First-principles data

tetragonal Co1 Ir1 Zr6 [I4/mmm, tetragonal] by MACE-MPA-0 (machine-learned potential) → shear modulus (Hill average) 36.27 GPa, Young's modulus (Hill average) 98.97 GPa, elastic constant C11 152.8 GPa, elastic constant C12 107.1 GPa, elastic constant C13 105.0 GPa, elastic constant C33 153.5 GPa